Simulation summary

Ag₂UV₂Se₆ in C2/m by HSE06 => calculated E_g^dir 0.92 eV
PbBeF₄ in I4₁/amd by HSE06 => calculated E_g^dir 7.25 eV, calculated electronic band gap E_g with SOC included 6.42 eV, calculated minimum direct band gap with spin-orbit coupling 6.57 eV
CsNa₂GdBr₆ in R3 by r²SCAN+rVV10 => calculated E_g^dir 3.44 eV
NiCoGeO₄ in Imma by HSE06 => calculated E_g^dir 3.28 eV
LaCuMgFeO6 in Pc by r²SCAN+U => calculated E_g^dir 0.33 eV
SrPbMnCl6 in P-31c by r²SCAN+U+rVV10 => calculated E_g^dir 4.03 eV, calculated electronic band gap E_g with SOC included 3.16 eV
Rb2NiF6 in Fm-3m by GW (G₀W₀@r²SCAN) => calculated E_g^dir 6.04 eV, quasiparticle renormalization factor Z at the VBM 0.73, Z factor at the conduction band edge 0.75, calculated electronic band gap E_g with SOC included 6.00 eV, calculated minimum direct band gap with spin-orbit coupling 6.00 eV
RbMg₃CdSb₃ in Pmm2 by HSE06 => calculated E_g^dir 1.23 eV, calculated electronic band gap E_g with SOC included 1.03 eV, calculated minimum direct band gap with spin-orbit coupling 1.04 eV